With r2SCAN, we obtain for AsCo2PPd2 (space group P4mm) a Drude plasma energy of 2.5 eV, a vF,rms of 0.40 ×10⁶ m/s, a N(EF) for both spins of 0.21 per eV per atom, a λep of 0.16, a transport electron-phonon coupling constant of 0.17 and a median phonon energy weighted by α_tr²F(ω)/ω of 14 meV.

With r2SCAN, we obtain for RhSi3Y2 (space group P63/mmc) a Drude plasma energy of 2.9 eV, a vF,rms of 0.48 ×10⁶ m/s, an Allen–Dynes logarithmically averaged phonon energy of 21 meV, a coupling-weighted RMS phonon energy of 26 meV, a λ⟨(ħω)²⟩ of 180 meV² and a phonon energy ħω where cumulative λ(ω) reaches λ/2 of 20 meV.

With r2SCAN, we obtain for PPd5Tl (space group P4/mmm) a Drude plasma energy of 3.3 eV, a vF,rms of 0.68 ×10⁶ m/s, an Allen–Dynes logarithmically averaged phonon energy of 13 meV, a coupling-weighted RMS phonon energy of 18 meV, a λ⟨(ħω)²⟩ of 43 meV² and a phonon energy ħω where cumulative λ(ω) reaches λ/2 of 12 meV.

With r2SCAN, we obtain for Al2Si2Y (space group P-3m1) a Drude plasma frequency in the a direction of 5.7 eV and a ħω_p,c of 1.6 eV.

With r2SCAN, we obtain for BaPtGe (space group P213) a Drude plasma energy of 2.4 eV, a vF,rms of 0.54 ×10⁶ m/s, an Allen–Dynes logarithmically averaged phonon energy of 11 meV, a coupling-weighted RMS phonon energy of 15 meV, a λ⟨(ħω)²⟩ of 42 meV² and a phonon energy ħω where cumulative λ(ω) reaches λ/2 of 12 meV.

With r2SCAN, we obtain for rock salt LaTe a Drude plasma energy of 4.9 eV, a vF,rms of 0.66 ×10⁶ m/s, a N(EF) for both spins of 0.74 per eV per atom, a λep of 0.48, a transport electron-phonon coupling constant of 0.63 and a median phonon energy weighted by α_tr²F(ω)/ω of 8.3 meV.

With PBEsol + SOC, we obtain for MgPdSn (space group F-43m) a Drude plasma energy of 7.4 eV, a vF,rms of 1.00 ×10⁶ m/s, an Allen–Dynes logarithmically averaged phonon energy of 12 meV, a coupling-weighted RMS phonon energy of 16 meV, a λ⟨(ħω)²⟩ of 83 meV² and a phonon energy ħω where cumulative λ(ω) reaches λ/2 of 14 meV.

Calculations on LaPdSn (space group P-62m) with PBEsol + SOC yield a Drude plasma energy of 2.1 eV, a vF,rms of 0.38 ×10⁶ m/s, an Allen–Dynes logarithmically averaged phonon energy of 11 meV, a coupling-weighted RMS phonon energy of 12 meV, a λ⟨(ħω)²⟩ of 23 meV² and a phonon energy ħω where cumulative λ(ω) reaches λ/2 of 11 meV.

With r2SCAN, we obtain for IrSi3Y (space group I4mm) a Drude plasma frequency in the a direction of 4.2 eV and a ħω_p,c of 4.2 eV.

With PBEsol + SOC, we obtain for Rh3SnZn2 (space group P-3m1) a Drude plasma energy of 4.5 eV, a vF,rms of 0.64 ×10⁶ m/s, a N(EF) for both spins of 0.27 per eV per atom, a λep of 0.07, a transport electron-phonon coupling constant of 0.09 and a median phonon energy weighted by α_tr²F(ω)/ω of 15 meV.

Calculations on LaSn2 (space group Cmmm) with r2SCAN yield a Drude plasma energy of 4.2 eV, a vF,rms of 0.64 ×10⁶ m/s, a N(EF) for both spins of 0.48 per eV per atom, a λep of 0.53, a transport electron-phonon coupling constant of 0.56 and a median phonon energy weighted by α_tr²F(ω)/ω of 8.5 meV.

Calculations on C14 Laves phase Re2Sc with r2SCAN yield a Drude plasma energy of 4.3 eV, a vF,rms of 0.43 ×10⁶ m/s, a N(EF) for both spins of 0.66 per eV per atom, a λep of 0.62, a transport electron-phonon coupling constant of 0.61 and a median phonon energy weighted by α_tr²F(ω)/ω of 16 meV.

Calculations on hcp Zn (space group P63/mmc) with r2SCAN yield a Drude plasma energy of 9.3 eV, a vF,rms of 1.58 ×10⁶ m/s, a N(EF) for both spins of 0.19 per eV per atom, a λep of 0.46, a transport electron-phonon coupling constant of 0.47 and a median phonon energy weighted by α_tr²F(ω)/ω of 8.8 meV. Experiment gives Zn (P63/mmc) a plasma energy of 10 eV and an electron–phonon coupling constant of 0.38 (hcp).

Calculations on Ir2La (space group Fd-3m) with r2SCAN yield a Drude plasma energy of 2.5 eV, a vF,rms of 0.40 ×10⁶ m/s, a N(EF) for both spins of 0.28 per eV per atom, a λep of 0.27, a transport electron-phonon coupling constant of 0.31 and a median phonon energy weighted by α_tr²F(ω)/ω of 9.7 meV.

With r2SCAN, we obtain for alpha-Si3Ta5 a Drude plasma energy of 2.5 eV, a vF,rms of 0.30 ×10⁶ m/s, a N(EF) for both spins of 0.41 per eV per atom, a λep of 0.44, a transport electron-phonon coupling constant of 0.45 and a median phonon energy weighted by α_tr²F(ω)/ω of 16 meV.

With r2SCAN, we obtain for GaSi3Y3 (space group Imm2) a Drude plasma frequency in the a direction of 4.3 eV, a plasma frequency along the b axis of 2.5 eV and a ħω_p,c of 2.5 eV.

With PBEsol + SOC, we obtain for RuSn2 (space group I4/mcm) a Drude plasma frequency in the a direction of 5.7 eV and a ħω_p,c of 4.4 eV.

With r2SCAN, we obtain for BaIr2P2 (space group I4/mmm) a Drude plasma energy of 4.3 eV, a vF,rms of 0.54 ×10⁶ m/s, a N(EF) for both spins of 0.49 per eV per atom, a λep of 0.59, a transport electron-phonon coupling constant of 0.62 and a median phonon energy weighted by α_tr²F(ω)/ω of 13 meV.

With PBEsol + SOC, we obtain for SiTa2 (space group I4/mcm) a Drude plasma frequency in the a direction of 2.5 eV and a ħω_p,c of 3.2 eV.

With r2SCAN, we obtain for LaPd5 (space group P6/mmm) a Drude plasma frequency in the a direction of 3.7 eV and a ħω_p,c of 4.6 eV.

Calculations on MnMo4Ta5 (space group P4/mmm) with PBEsol + SOC yield a Drude plasma frequency in the a direction of 7.0 eV and a ħω_p,c of 5.8 eV.

With PBEsol + SOC, we obtain for Se2Ta5 (space group I4/mmm) a Drude plasma energy of 3.6 eV, a vF,rms of 0.39 ×10⁶ m/s, an Allen–Dynes logarithmically averaged phonon energy of 12 meV, a coupling-weighted RMS phonon energy of 15 meV, a λ⟨(ħω)²⟩ of 120 meV² and a phonon energy ħω where cumulative λ(ω) reaches λ/2 of 13 meV.

With r2SCAN, we obtain for Pd3Tl2S2 (space group R-3m) a Drude plasma energy of 2.9 eV, a vF,rms of 0.37 ×10⁶ m/s, a N(EF) for both spins of 0.46 per eV per atom, a λep of 0.44, a transport electron-phonon coupling constant of 0.48 and a median phonon energy weighted by α_tr²F(ω)/ω of 8.3 meV.

With r2SCAN, we obtain for Au3Ge4IrLa2 (space group P4mm) a Drude plasma frequency in the a direction of 4.8 eV and a ħω_p,c of 3.5 eV.